formula & theory & remark & I-Si distance in the transition state (breaking bond) [Å] & magnitude of the transition state's imaginary frequency (rigid slab) [cm-1] & net Bader charge on the adsorbate in the transition state [e] & zero-point correction to the forward barrier [eV] \\
\hline
cyclo[CH(SiI3)CHCHCHCH]* + * → cyclo[CH(SiI2)CHCHCHCH]* + I* on CoSi2(110) (Co/Si-terminated) & rev-vdW-DF2 & DFT didn't follow the whole path & 2.57 & 32 & -1.14 & -0.03 \\